WC run on VPt3S2Se6, rhodium dopant on a platinum site (site 3 of 3) in a sheet, Rh doping level: 16.7% finished: conduction band minimum below the vacuum level = 5.17 eV
HISS+SOC run on rhombohedral Bi2S2Te [R-3m], isolated sheet, 2 ML finished: conduction band minimum below the vacuum level = 5.81 eV
DFT-LDA run on KHS [R3m], (11-20) surface, 9.8 Å film finished: conduction band minimum below the vacuum level = 2.21 eV
r2SCAN meta-GGA run on NaAg2TlSe2 [P-3m1], (11-20) surface, 8.9 Å film finished: conduction band minimum below the vacuum level = 3.56 eV